DFT results

Task: estimate the rev-vdW-DF2 result for SnSSe in P3m1.
Answer: calculated direct gap Eg,dir 0.996 eV

Task: estimate the PBE result for a (100)-oriented TiW2 surface in Fmmm, orthorhombic (7.9 Å film).
Answer: average nearest-neighbour interatomic distance 2.610 Å, film thickness (nucleus to nucleus) 6.336 Å and shortest interatomic distance 2.504 Å

Q: What does LDA give for a (100)-oriented MnVO4 surface in Cmmm, orthorhombic (9.4 Å film)?
A: The net magnetization is 0.6 μB per atom.

Q: What does PBEsol give for a (110)-oriented ordered Cs0.25Rb0.75 surface in Fm-3m, cubic (4.0 Å film) (remark: doubtful: the k-mesh, or the interpolation on it, may be too coarse)?
A: The DOS within ~0.2 eV of EF is 0.890 states/eV per atom.